First-principles data

compound; symmetry; method; magnetization M [μB/atom]
monoclinic HfPbTl2S4; C2/c, monoclinic; r2SCAN+rVV10; 0.0